Calculated properties

* cubic NaF(100) covered by cubic TiN(100): r²SCAN+rVV10 (remark: this method failed a lab check: work of separation) work of interfacial separation 0.363 J/m^2
* intermetallic Ti9Re7Ni2 (space group Cmmm, no. 65): r2SCAN meta-GGA atomic volume 14.7 A^3/atom
* cubic RbF(100) on orthorhombic Rb2Se3(010): r²SCAN+rVV10 with HSE06 band edges valence band offset (RbF relative to Rb2Se3) -3.53 eV, conduction band offset (RbF relative to Rb2Se3) 2.67 eV
* monolayer α-In2Se3 (tetrahedral In down) supported on In(101): r²SCAN+rVV10 with HSE06 band edges (remark: this method failed a lab check: a barrier's change between two contacts, against spectra) Φ_Bn 0.180 eV, Φ_Bp 1.36 eV
* Fm-3m TaC(100) on Pnnm NiSb2(101): r²SCAN+rVV10 work of interfacial separation 1.13 J/m^2, minimum distance across the interface d_min 2.46 Å, contact potential difference V_CPD -1.00 eV
* hexagonal GaN(11-20) covered by tetragonal YSi2(101): r²SCAN+rVV10 minimum distance across the interface d_min 1.79 Å, dipole potential step across the interface -0.599 eV
* hexagonal InN(0001)B covered by monoclinic V2O5(001), lattice match 2: r²SCAN+rVV10 work of interfacial separation 0.811 J/m^2, minimum distance across the interface d_min 1.37 Å
* trigonal Nd2O2Se(0001) on trigonal Pr2O3(0001): r²SCAN+rVV10 with HSE06 band edges (remark: 4f levels left out) valence band offset (Nd2O2Se relative to Pr2O3) 1.83 eV, conduction band offset (Nd2O2Se relative to Pr2O3) -0.382 eV
* cubic SiGe(110) covered by orthorhombic SnS(100): r²SCAN+rVV10 work of interfacial separation 0.711 J/m^2, minimum distance across the interface d_min 2.16 Å, dipole potential step across the interface -0.879 eV
* cubic NaF(100) on cubic Mg2Sn(111), lattice match 3: r²SCAN+rVV10 with HSE06 band edges valence band offset (NaF relative to Mg2Sn) -6.98 eV, conduction band offset (NaF relative to Mg2Sn) 1.82 eV
* cubic PbTe(100) on cubic Mg2Sn(110): r²SCAN+rVV10 with HSE06 band edges valence band offset (PbTe relative to Mg2Sn) -1.13 eV, conduction band offset (PbTe relative to Mg2Sn) -0.788 eV
* Mg0.0625Zn0.9375Se/Al0.875In0.125P interface, pseudomorphic on GaAs(110): HSE06 + spin-orbit coupling (remark: this method failed a lab check: barrier for electrons) conduction band offset (Al0.875In0.125P relative to Mg0.0625Zn0.9375Se) -0.0354 eV
* tetragonal ZnSnP2(110) on orthorhombic Sr2Nb2O7(010): r²SCAN+rVV10 with HSE06 band edges valence band offset (ZnSnP2 relative to Sr2Nb2O7) 3.52 eV, conduction band offset (ZnSnP2 relative to Sr2Nb2O7) 1.19 eV
* hexagonal AlN(11-20) covered by orthorhombic AlGaN2(100) [wurtzite (11-20)], lattice match 2: r²SCAN+rVV10 work of interfacial separation 5.49 J/m^2, minimum distance across the interface d_min 1.88 Å, dipole potential step across the interface 0.173 eV
* orthorhombic Nd2S3(101) covered by cubic MgO(100): r²SCAN+rVV10 work of interfacial separation 0.432 J/m^2, minimum distance across the interface d_min 2.64 Å, dipole potential step across the interface -0.571 eV
* La2SiO5(−101) (X1 oxyorthosilicate type) with a V(110) overlayer: r²SCAN+rVV10 film–substrate separation 1.49 Å
* NiTi2Te4 (space group C2/m), (11-2) surface: r2SCAN meta-GGA electron work function 4.73 eV
* orthorhombic SrCaSn(001) covered by orthorhombic Sr2Sn(001): r²SCAN+rVV10 work of interfacial separation 1.49 J/m^2, minimum distance across the interface d_min 3.22 Å, dipole potential step across the interface -0.0514 eV
* orthorhombic CaSnO3(001) covered by orthorhombic SrTa2O6(100): r²SCAN+rVV10 work of interfacial separation 2.61 J/m^2, minimum distance across the interface d_min 2.05 Å, dipole potential step across the interface 0.317 eV
* P63/mmc Co(0001) on R-3c InF3(0001): r²SCAN+rVV10 with HSE06 band edges (remark: this method failed a lab check: a barrier's change between two metals on one substrate) Φ_Bn 0.955 eV, Φ_Bp 5.48 eV
* orthorhombic Bi2SiO5(110) covered by tetragonal MgSiAs2(110): r²SCAN+rVV10 work of interfacial separation 1.42 J/m^2, minimum distance across the interface d_min 1.71 Å, dipole potential step across the interface 1.75 eV
* tetragonal AgTaF6(102) covered by hexagonal BN(0001): r²SCAN+rVV10 work of interfacial separation 0.216 J/m^2, minimum distance across the interface d_min 2.78 Å, dipole potential step across the interface -0.122 eV
* cubic KTaO3(110) on monoclinic LaTaO4(100): r²SCAN+rVV10 with HSE06 band edges valence band offset (KTaO3 relative to LaTaO4) -0.939 eV, conduction band offset (KTaO3 relative to LaTaO4) -2.51 eV
* Fm-3m LiCl(100) on F-43m LiZnN(100), fit 3: r²SCAN+rVV10 with HSE06 band edges valence band offset (LiCl relative to LiZnN) -4.02 eV, conduction band offset (LiCl relative to LiZnN) 1.97 eV
* hexagonal BeO(10-10) on cubic KF(100): r²SCAN+rVV10 with HSE06 band edges valence band offset (BeO relative to KF) 1.76 eV, conduction band offset (BeO relative to KF) 2.96 eV
* ordered In0.8Ga0.2N (space group P21, no. 4): r2SCAN meta-GGA atomic volume 14.7 A^3/atom
* film of Y3Pt on amorphous HfSiO4: r²SCAN with HSE06 band edges (remark: a learned potential made the glass; doubtful) Φ_Bp 5.07 eV
* Ta5N8F (space group C2/m, no. 12): r2SCAN meta-GGA negative of the reaction energy with solid Cu 0.00 eV per Cu atom, mass of Cu taken up in step 1 relative to initial sample mass 0.0 %
* Al(111) on MgO(110) (rock salt structure): r²SCAN+rVV10 film–substrate separation 2.25 Å
* cubic KMnF3(100) covered by cubic LiF(100): r²SCAN+rVV10 work of interfacial separation 0.882 J/m^2, minimum distance across the interface d_min 2.04 Å, dipole potential step across the interface 0.121 eV
* orthorhombic PrScO3(100) covered by tetragonal CaHCl(001): r²SCAN+rVV10 work of interfacial separation 0.417 J/m^2, minimum distance across the interface d_min 2.32 Å, dipole potential step across the interface 0.132 eV
* Ru on CdS(0001): r²SCAN with HSE06 band edges (remark: this method failed a lab check: a barrier's change between two contacts on one III–V crystal; this method failed a lab check: a barrier's change between two nitrides or other such compounds on Si or Ge) Φ_Bn -0.362 eV, Φ_Bp 2.53 eV [experimental value: Ru on CdS: Schottky barrier for electrons = 0.75 eV (n-type, in hydrogen atmosphere)]